DFT results

With r2SCAN, we obtain for the Si_{In}–Be_{In} pair in InP (charge 0, Cs symmetry, local vibrational mode: the 8th highest of 12 found about its light atoms, in a phonon gap) (remark: its lab check passed, but had no case like this; further local modes may be missing; the cell may be too small) a ²⁸Si→³⁰Si isotope shift of the harmonic frequency for the defect's Si atom of -0.3 cm-1.

With r2SCAN, we obtain for the H_{i}–C_{As} pair in AlAs (charge 0, C3v symmetry, local vibrational mode: the 3rd highest of 9, a bend or wag of H across its bond to C, 2-fold degenerate) a change in harmonic wavenumber upon deuteration at the defect's H site of -115.2 cm-1, a ν(H)/ν(D) (harmonic, H → D at the defect) of 1.257 and a Δω_harm (¹²C→¹³C at defect C) of -5.3 cm-1.

With r2SCAN, we obtain for the Y_{Hf}–B_{Si} pair in tetragonal HfSiO4 in I4_1/amd (charge 0, Cs symmetry, local vibrational mode: the 3rd highest of 3, in a phonon gap) (remark: its lab check passed, but had no case like this) an isotopic shift Δν in the harmonic approximation (¹⁰B relative to ¹¹B at the B atom of the defect) of 7.9 cm-1.

With r2SCAN, we obtain for Al on Sn's site next to N on O's site in rutile SnO2 in P42/mnm (charge +4, C1 symmetry, local vibrational mode: the 6th highest of 6 found about its light atoms, in a phonon gap) (remark: its lab check passed, but had no case like this; the defect has a further local mode, which wasn't calculated) a Δω_harm (¹⁴N → ¹⁵N at the defect N) of -2.3 cm-1.

Calculations on the Si_{Zn}–N_{O} pair in ZnO (charge +1, Cs symmetry, local vibrational mode: the 6th highest of 10) with r2SCAN (remark: its lab check passed, but had no case like this; may lie within the host's longitudinal optical band) yield a ²⁸Si→³⁰Si isotope shift of the harmonic frequency for the defect's Si atom of -0.6 cm-1.

Calculations on the V_{B}–C_{B} pair in hexagonal BN (at the measured lattice, charge -2, C1 symmetry, local vibrational mode: the only one, mainly a stretch of N-C) with r2SCAN yield a Δω_harm (¹²C→¹³C at defect C) of -27.1 cm-1 and an isotopic shift in harmonic frequency on replacing ¹⁴N with ¹⁵N at a site 1.28 Å from the defect's C of -19.3 cm-1.

Calculations on the H_{i}–N_{O} pair in θ-Al2O3 in C2/m (charge 0, at a 3-fold site of O, Cs symmetry, local vibrational mode: the 2nd highest of 2, a bend or wag of H across its bond to N) with r2SCAN (remark: may lie within the host's longitudinal optical band) yield a Δω_harm (¹⁴N → ¹⁵N at the defect N) of -4.7 cm-1.

With r2SCAN, we obtain for the N_{O}–Al_{Y} pair in cubic Y2O3 (charge +2, C1 symmetry, local vibrational mode: the highest of 5, mainly a stretch of O-N) (remark: its lab check passed, but had no case like this) a Δω_harm (¹⁴N → ¹⁵N at the defect N) of -16.4 cm-1 and a harmonic wavenumber shift Δν for ¹⁸O-for-¹⁶O substitution at one oxygen atom 1.41 Å from the defect's nitrogen of -25.2 cm-1.

With r2SCAN, we obtain for Si on Ga's site next to interstitial O in beta-Ga2O3 in C2/m (charge -1, at a 4-fold site of Ga, C1 symmetry, local vibrational mode: the highest of 3) (remark: its lab check passed, but had no case like this; the structure may be metastable in r2SCAN) a ²⁸Si→³⁰Si isotope shift of the harmonic frequency for the defect's Si atom of -1.9 cm-1, an isotopic shift in harmonic frequency when the defect's ¹⁶O is replaced by ¹⁸O of -12.4 cm-1 and a harmonic wavenumber shift Δν for ¹⁸O-for-¹⁶O substitution at one oxygen atom 1.71 Å from the defect's silicon of -24.9 cm-1.

Calculations on Zr on In's site next to interstitial O in bixbyite In2O3 in Ia-3 (charge -1, C1 symmetry, local vibrational mode: the 3rd highest of 5, mostly of atoms other than the defect's O) with r2SCAN (remark: its lab check passed, but had no case like this; may lie within the host's longitudinal optical band) yield an isotopic shift in harmonic frequency when the defect's ¹⁶O is replaced by ¹⁸O of -3.4 cm-1 and a harmonic ¹⁶O → ¹⁸O isotope shift for an O atom 2.46 Å from the defect O atom of -6.7 cm-1.

With r2SCAN, we obtain for the H_{i}–V_{O} pair in bromellite (BeO) (charge -3, C1 symmetry, local vibrational mode: the 2nd highest of 3, mainly a stretch of Be-H) (remark: less sure, as it changed much in a smaller cell) a change in harmonic wavenumber upon deuteration at the defect's H site of -470.6 cm-1 and a ν(H)/ν(D) (harmonic, H → D at the defect) of 1.376.

With r2SCAN, we obtain for the O_{i}–Si_{La} pair in hexagonal La2O3 in P-3m1 (charge -1, at a 4-fold site of O, C1 but nearly Cs symmetry, local vibrational mode: the 4th highest of 5) (remark: its lab check passed, but had no case like this; the structure may be metastable in r2SCAN) an isotopic shift in harmonic frequency when the defect's ¹⁶O is replaced by ¹⁸O of -3.3 cm-1 and a ²⁸Si→³⁰Si isotope shift of the harmonic frequency for the defect's Si atom of -2.7 cm-1.

Calculations on the B_{Ga}–B_{Ga} pair in GaN (charge +1, C1 symmetry, local vibrational mode: the 6th highest of 13 found about its light atoms) with r2SCAN (remark: further local modes may be missing; may lie within the host's longitudinal optical band) yield an isotopic shift of the harmonic frequency on replacing both ¹¹B atoms of the defect with ¹⁰B of 20.4 cm-1.

Calculations on the N_{O}–N_{O} pair in anatase TiO2 (charge +4, C2 symmetry, local vibrational mode: the only one, mainly a stretch of N-N) with r2SCAN (remark: its lab check passed, but had no case like this) yield a ¹⁴N → ¹⁵N isotope shift of the harmonic frequency with both defect N atoms substituted of -79.1 cm-1.

With r2SCAN, we obtain for the Ta_{Hf}–Si_{Hf} pair in ordered Hf0.5Zr0.5O2 in Pc (polar orthorhombic phase, Hf and Zr in alternate (001) planes, charge +1, C1 symmetry, local vibrational mode: the 2nd highest of 3, mostly of atoms other than the defect's Si) (remark: its lab check passed, but had no case like this) a ²⁸Si→³⁰Si isotope shift of the harmonic frequency for the defect's Si atom of -2.2 cm-1 and a harmonic wavenumber shift Δν for ¹⁸O-for-¹⁶O substitution at one oxygen atom 1.67 Å from the defect's silicon of -29.4 cm-1.

With r2SCAN, we obtain for the H_{i}–As_{Ge} pair in Ge (at the measured lattice, charge 0, C3v symmetry, local vibrational mode: the highest of 2, mainly a stretch of Ge-H) (remark: the cell may be too small) a change in harmonic wavenumber upon deuteration at the defect's H site of -511.9 cm-1 and a ν(H)/ν(D) (harmonic, H → D at the defect) of 1.407.

With r2SCAN, we obtain for the H_{i}–Cl_{Se} pair in ZnSe (charge 0, C2v symmetry, local vibrational mode: the 2nd highest of 4, a bend or wag of H across its bonds to Zn and Zn) a change in harmonic wavenumber upon deuteration at the defect's H site of -224.8 cm-1, a ν(H)/ν(D) (harmonic, H → D at the defect) of 1.393 and a ³⁵Cl→³⁷Cl isotope shift of the harmonic frequency at the defect's Cl of -0.5 cm-1.

Calculations on Si on In's site next to interstitial H in CuAu-I ordered InGaAs2 in P-4m2 (In and Ga in alternate (001) planes (the real alloy is mostly random), charge 0, Cs symmetry, local vibrational mode: the 4th highest of 5) with r2SCAN yield a ²⁸Si→³⁰Si isotope shift of the harmonic frequency for the defect's Si atom of -10.4 cm-1.

With r2SCAN, we obtain for As on Si's site next to P on Si's site in 4H-SiC in P63mc (4H polytype, charge 0, Cs symmetry, local vibrational mode: the highest of 2, mainly a stretch of C-P) (remark: the structure may be metastable in r2SCAN) a ¹²C→¹³C isotope shift of the harmonic frequency for one C atom 1.68 Å from the defect's P of -32.8 cm-1.

Calculations on the H_{i}–B_{Ga} pair in GaAs (charge +1, Cs symmetry, local vibrational mode: the 5th highest of 6, shared by the defect's B and H) with r2SCAN (remark: the structure may be metastable in r2SCAN) yield a change in harmonic wavenumber upon deuteration at the defect's H site of -84.2 cm-1, a ν(H)/ν(D) (harmonic, H → D at the defect) of 1.218 and an isotopic shift Δν in the harmonic approximation (¹⁰B relative to ¹¹B at the B atom of the defect) of 13.4 cm-1.

Calculations on the N_{O}–Mg_{Zr} pair in monoclinic ZrO2 (charge 0, at a 3-fold site of O, C1 symmetry, local vibrational mode: the only one, mainly a stretch of O-N) with r2SCAN (remark: its lab check passed, but had no case like this) yield a Δω_harm (¹⁴N → ¹⁵N at the defect N) of -19.4 cm-1 and a harmonic wavenumber shift Δν for ¹⁸O-for-¹⁶O substitution at one oxygen atom 1.38 Å from the defect's nitrogen of -25.6 cm-1.

With r2SCAN, we obtain for the Si_{Ga}–N_{P} pair in GaP (charge -1, Cs symmetry, local vibrational mode: the 8th highest of 8, in a phonon gap) (remark: its lab check passed, but had no case like this) a ²⁸Si→³⁰Si isotope shift of the harmonic frequency for the defect's Si atom of -1.4 cm-1.

Calculations on the H_{i}–V_{O} pair in zircon-type ZrSiO4 (charge -2, C1 symmetry, local vibrational mode: the only one, mainly a stretch of Zr-H) with r2SCAN yield a change in harmonic wavenumber upon deuteration at the defect's H site of -476.2 cm-1 and a ν(H)/ν(D) (harmonic, H → D at the defect) of 1.402.